Calculated properties

Q: What does r2SCAN give for Hf₀.₅Zr₀.₅O₂ (polar orthorhombic, No. 29) doped with Gd and Nb on 12.5% and 12.5% of the cation sites respectively (stress-free, one quasi-random Hf12Zr12Gd4Nb4O64 cell, single domain, axis 1 the long one and 3 along the polarization as counted from fluorite) (remark: not checked against measurements; uncertain, as one strain is very soft)?
A: The piezoelectric constant d33 is -3.0 pm/V, the piezoelectric constant d31 is -9.4 pm/V, the piezoelectric constant d32 is -2.8 pm/V, the piezoelectric constant d15 is -6.1 pm/V and the piezoelectric constant d24 is 10.1 pm/V.

Q: What does PBEsol give for Hf₀.₅Zr₀.₅O₂ (polar orthorhombic, No. 29) doped with Sc and Ta on 3.12% and 3.12% of the cation sites respectively (stress-free, one quasi-random Hf15Zr15ScTaO64 cell, single domain, axis 1 the long one and 3 along the polarization as counted from fluorite) (remark: not checked against measurements)?
A: The piezoelectric constant d33 is -2.2 pm/V, the piezoelectric constant d31 is -2.8 pm/V, the piezoelectric constant d32 is -2.3 pm/V, the piezoelectric constant d15 is -3.0 pm/V, the piezoelectric constant d24 is 8.4 pm/V and the piezoelectric constant d33,f of a clamped film (along c) is -3.81 pm/V.

Q: What does PBEsol give for polar orthorhombic HfO₂ with both Sn substitution (3.12% of cation sites) and uncompensated O-site vacancies (3.12% of O sites) (stress-free, one quasi-random Hf31SnO62 cell, single domain, axis 1 the long one and 3 along the polarization as counted from fluorite) (remark: not checked against measurements)?
A: The piezoelectric constant d33 is -1.7 pm/V, the piezoelectric constant d31 is -3.0 pm/V, the piezoelectric constant d32 is -2.6 pm/V, the piezoelectric constant d15 is -2.8 pm/V, the piezoelectric constant d24 is 7.1 pm/V and the piezoelectric constant d33,f of a clamped film (along c) is -3.38 pm/V.

Task: estimate the r2SCAN+rVV10 result for B and Y co-doped wurtzite AlN (12.5% and 12.5% of cation sites, respectively) (stress-free, one quasi-random Al36B6Y6N48 cell, single domain) (remark: this method missed its lab check).
Answer: piezoelectric constant d33 9.6 pm/V, piezoelectric constant d31 -4.2 pm/V, piezoelectric constant d15 -5.0 pm/V and piezoelectric constant d33,f of a clamped film (along c) 5.90 pm/V